{"compound": "Σ99 (7 7 10)[1-10] symmetric tilt grain boundary in bcc Mo", "method": "DFT-r2SCAN", "remark": "not checked against measurements", "W_sep [J/m^2]": 4.55}
{"compound": "amorphous SiO₂ after drying, with exposed, strained Si and a free OH coverage of 1.4 per nm²", "system": "reaction PH2(tBu) → C4H10P* + H* (by P-H scission, with the H going to the surface's O, opening one of the surface's Si-O bonds; PH2(tBu) = (tert-butyl)phosphine), in-plane cell area 1.45 nm², pressure of the gas 10 Pa", "method": "transition-state theory on ωB97M-V//r2SCAN+rVV10", "remark": "r2SCAN+rVV10 missed its lab check on sticking probabilities; one patch of a glass that a learned potential made; the product can fall back, so it assumes a further step that takes 1 s; the slab has a lower form", "log10 of the net rate per site in s⁻¹ at 150 °C, ignoring competing reactions": 0.0, "log10 of the net rate per site in s⁻¹ at 250 °C, ignoring competing reactions": -1.8, "log10 of the net rate per site in s⁻¹ at 350 °C, ignoring competing reactions": -3.6, "log10 of the net rate per site in s⁻¹ at 450 °C, ignoring competing reactions": -4.9}
{"compound": "underdense amorphous InGaZnO₄ of density 5.53 g/cm³", "system": "Zn atom (bonded to 4 O; 3.34 Å from the defect) at an O vacancy holding one H (charge +1; as H on metal; the missing O was bonded to 1 Ga and 2 Zn; nearest metals Ga at 1.7 Å, Zn at 1.8 Å, Zn at 2.4 Å, Zn at 3.3 Å and Zn at 3.4 Å)", "method": "DFT-r2SCAN", "remark": "not checked against measurements; a learned potential made the glass; without the cell's charged background, about 0.2 eV higher per unit of positive charge; with the core hole its sign may differ", "initial-state zinc 1s core-electron binding energy minus its mean value in the film without defects [eV]": 0.46, "initial-state contribution to the Zn 1s binding energy shift, referenced to the same atom with no defect present [eV]": 0.51}
{"compound": "amorphous Al2O3 with 7.2 F per nm²", "system": "Cl atom (bonded to Si, and to Al of the surface) of intact adsorbed SiMe3Cl, coverage 0.90 per nm²", "method": "HSE06 ΔSCF on r2SCAN+rVV10 geometries", "remark": "its lab check passed, but had no case like this; one small patch, and a learned potential made the glass; the surface is metastable, as it has a lower form", "Cl 2p3/2 core ionization energy (relative to the vacuum level of the surface with no adsorbate, calibrated using one experimental peak) [eV]": 206.50}
{"compound": "gas-phase dissociative ionization e⁻ + AuMe(PH3) → Au(PH3) + CH3⁺ + 2 e⁻", "method": "ωB97M-V//ωB97X-D3(BJ)", "remark": "not checked against measurements", "0 K thermochemical limit for the reaction [eV]": 12.96}
{"compound": "O vacancy in the near-interface region of crystalline monoclinic HfO₂(001) on amorphous SiO₂", "system": "3.5 Å deep in the a-SiO₂ layer measured from interface 2, bonded to 2 Si", "method": "TASK", "remark": "one site in one model; includes a wider rearrangement of the stack; the same calculation in HSE06 missed its lab check", "U_eff = E(q+1) + E(q−1) − 2E(q) at q = +1 [eV]": -1.55}
{"compound": "second intermediate in the aqueous cleavage of the Si-C bond of SiF3-CH3 (a cluster model of a low-k organosilicate) by HF2⁻", "system": "2 further explicit waters, etchant at 1 mol/L, associative path; at this point: adduct", "method": "ωB97M-V/SMD//B3LYP-D4", "Wiberg index of the scissile Si–C bond to the leaving group": 0.70, "IAO atomic charge at the Si centre [e]": 1.90, "charge of the departing C atom in the intrinsic atomic orbital basis [e]": -0.93}
{"compound": "a Si vacancy with added 3 H near the interface of HfO2/SiO2 on Si0.75Ge0.25(001) strained to Si", "system": "3.1 Å into the Si0.75Ge0.25 from interface 1, the upper (001) face of Si0.75Ge0.25 against SiO2", "method": "DFT-r2SCAN", "remark": "one site in one model; the same calculation in HSE06 missed its lab check", "ε(0/-1) − E_VBM, Si₀.₇₅Ge₀.₂₅ [eV]": 0.48}
{"compound": "(H₂)_i in amorphous In–Ga–Zn–O (In:Ga:Zn = 2:3:1)", "system": "mean over sites beside voids", "method": "r2SCAN + transition-state theory", "remark": "a learned potential made the glass; not checked against measurements", "log10 of the hop frequency (s⁻¹) of H₂ over its lowest migration barrier at 100 °C, q = 0": -1.3, "log10 of the hop frequency (s⁻¹) of H₂ over its lowest migration barrier at 250 °C, q = 0": 2.7, "log10 of the hop frequency (s⁻¹) of H₂ over its lowest migration barrier at 400 °C, q = 0": 4.9}
{"compound": "BN", "space_group": "F4̄3m, cubic", "system": "interstitial hydrogen (Hᵢ), neutral charge state with 1 unpaired electron", "method": "DFT-HSE06", "remark": "from a small supercell, whose images affect the defect strongly", "d(H–N) for the 2nd–4th nearest N atoms [Å]": 2.05, "bond-stretching force constant between hydrogen and each of its 2nd to 4th closest nitrogen atoms [eV/Å²]": 3.0}
{"compound": "AlN", "system": "palladium on the aluminum site (Pd_Al), lowest-energy configuration for each charge state", "method": "DFT-HSE06", "remark": "not checked against measurements", "lowest principal elastic dipole moment at charge -1 and E_F = E_v (positive sign: defect expands the lattice) [eV]": 3.8, "elastic dipole tensor, middle principal component, q = -1, E_F at VBM, positive if the defect expands the lattice [eV]": 13.0, "P_1 in the -1 charge state for E_F = E_v (elastic dipole principal values ordered P_1 ≥ P_2 ≥ P_3, positive for dilatation of the crystal) [eV]": 18.1}
{"compound": "zinc blende AlN with Si on 6.25% of the cation sites and compensating vacancies on 2.08% of the cation sites", "system": "stress-free, one quasi-random Al44Si3N48 cell", "method": "DFT-PBEsol", "remark": "not checked against measurements", "a lattice parameter [Å]": 4.365}